{"formula": "ScSb2Se3SBr", "sg": "Cm", "xc": "HSE06", "computed band gap [eV]": 1.79}